Calculated properties

r²SCAN gives the Ta_Nb defect (site 2 of 3) in tetragonal Nb5Ir4Zn (#123) (substitution level 1/20) a ΔE_sub of -0.1 eV.
HSE06+D3 predicts that a sheet of ZrOTe (P4/nmm) (1 layer) has an IP of 5.7 eV.